SevenNet-l3i5 (machine-learned potential) gives Pb4CGe3 (P3m1) (remark: doubtful: it relaxed to a cell whose proportions differ from the given one's by over 8%; without LO-TO splitting) a highest Γ-point phonon frequency of 399 cm⁻¹. DFT-HSE06 predicts that Ta2CuCo3Ni2 (Cmmm) has a volume of 11.9 Å^3/atom. DFT-PBEsol predicts that GaAlTe2 (I4/mcm) has a volume of 26.5 Å^3/atom. GFN1-xTB (tight binding) gives Ga2Al4P3As3 (Pm) (-1.5% biaxial strain in the (001) plane) an energy relative to the unstrained structure of 4.538 meV/atom and an average of the two in-plane principal stresses (tension taken as positive) of -2.276 GPa. DFT-PBEsol predicts that NpS (Pm-3m) has a density of 12.12 g/cc, an average nearest-neighbor distance of 2.882 Å, an a-axis lattice constant of 3.328 Å and a mean bond length between the S site and its 8 nearest neighbours of 2.882 Å. HISS gives Mn2Ir2Co2GaSi (P-4m2) a net magnetization of 1.29 μB per atom. DFT-r2SCAN predicts that LiTcO4 (Cmcm) (remark: doubtful: two programs disagree under PBEsol) has a formation enthalpy of -1.87 eV per atom. MACE-MPA-0 (machine-learned potential) predicts that PbB2SnO6 (R-3) has a lowest q = 0 optical phonon frequency ν_opt (minus sign if imaginary) of 78.50 cm⁻¹. PET-OMat-S (machine-learned potential) gives Zn2CrAl3O8 (R-3m) a volume of 10.0 Å^3/atom. PET-OMat-S (machine-learned potential) predicts that FeRhCu2 (P4/mmm) has a second-order elastic constant C44 of 92.22 GPa and a Poisson's ratio (Voigt–Reuss–Hill average) of 0.328. SevenNet-l3i5 (machine-learned potential) predicts that Sn4C5 (C2/m) has an arithmetic mean of the Voigt and Reuss shear moduli of 40.50 GPa, a Hill-averaged Young's modulus of 109.2 GPa, a Poisson's ratio (Voigt–Reuss–Hill average) of 0.348, a polycrystalline longitudinal elastic wave velocity vl of 5.121 km/s, a transverse sound velocity vt of the polycrystalline aggregate of 2.472 km/s and a θD^el of 336.2 K. rSCAN predicts that V4SeTe7 (P3m1) (on the lattice of Mo4SeTe7) has a theoretical energy gap of 0.00 eV. SOGGA gives V2WGe2 (P4/mbm) a density of states N(E) averaged over approximately EF ± 0.2 eV of 0.886 states/eV per atom. DFT-r2SCAN gives AgInSn (P4mm) (at 4 GPa) (remark: doubtful: the k-mesh, or the interpolation on it, may be too coarse) an a-axis lattice constant of 3.152 Å and a lattice parameter c of 13.18 Å. r2SCAN-L gives Pd2Pt2Ni3 (Cmmm) a density of states N(E) averaged over approximately EF ± 0.2 eV of 1.221 states/eV per atom, a spin polarization ratio near the Fermi energy of -43.31 % and a largest single-site spin moment (m_max) of 0.830 μ_B. MACE-MPA-0 (machine-learned potential) predicts that Nb2Co3Ag2 (R3m) has an incompressibility of 137 GPa. DFT-HSE06 predicts that La2O2Te (I4/mmm) has a theoretical min. direct gap of 3.085 eV. DFT-PBEsol gives Pt3FeNi4 (Pmm2) a volume of 12.5 Å^3/atom. MS-PBEl predicts that Mg2Co3Ga (R-3m) has a formation enthalpy of -0.23 eV per atom. DFT-r2SCAN gives CeRhIn (P-62m) (-1.5% biaxial strain in the (0001) plane) a density of states N(E) averaged over approximately EF ± 0.2 eV of 1.391 states/eV per atom, an energy relative to the unstrained structure of 3.782 meV/atom and an average of the two in-plane principal stresses (tension taken as positive) of -1.342 GPa. DFT-r2SCAN predicts that CsLuCdS3 (Cmcm) has a directionally averaged hole effective mass (harmonic mean) of 0.763 m_e. DFT-HSE06 gives Y2Ni3SnGe4 (P-4m2) (on the lattice of Y2Ni3AlGe4) a density of states N(E) averaged over approximately EF ± 0.2 eV of 0.246 states/eV per atom. DFT-r2SCAN predicts that Sc2AgZn (Pmma) (+1.5% biaxial strain in the (001) plane) has an a-axis lattice constant of 4.855 Å, a cell length b of 3.409 Å, a lattice parameter c of 9.493 Å, a density of 5.563 g/cc, an average nearest-neighbor distance of 2.897 Å and an out-of-plane strain ε⊥ for the (001) orientation of -1.005 %. SG4 predicts that C16H4Cl4N4 (P-1) (at 6 GPa) (remark: doubtful) has a directionally averaged hole effective mass (harmonic mean) of 1.529 m_e. DFT (LDA) gives Pb2Sn2HgS5 (Cm) (Cm order with 62% unlike pairs) a theoretical energy gap of 0.57 eV. DFT-r2SCAN gives Ni4Ru3Al (Pmmm) (-1.5% biaxial strain in the (001) plane) a volume of 11.9 Å^3/atom. DFT-r2SCAN predicts that PbHgS2 (P3m1) has a CBM effective mass of 0.20 m_e. DFT-HSE06 predicts that Ni2CuIn (Fm-3m) (remark: without LO-TO splitting) has a highest Γ-point phonon frequency of 226 cm⁻¹. WC gives CrHg3 (I4/mmm) (remark: not the ground state) a net magnetization of 0.00 μB per atom. MS1 gives La2Y3ScS9 (P3m1) (remark: doubtful: it includes the strain energy of another functional's geometry) a formation enthalpy of -2.12 eV per atom. GW (G0W0 from PBE) predicts that Ca4MgTe5 (R-3m) (at 6 GPa) has a theoretical energy gap of 2.21 eV. DFT-r2SCAN gives HfZrZn2Ga4 (I4/mmm) (-0.5% biaxial strain in the (110) plane) an a-axis lattice constant of 5.724 Å, a lattice parameter c of 7.913 Å, a density of 8.702 g/cc, an average nearest-neighbor distance of 2.824 Å, a shortest bond length from Hf to its first coordination sphere of 2.824 Å and a largest Hf–ligand distance in the first coordination shell of 2.862 Å.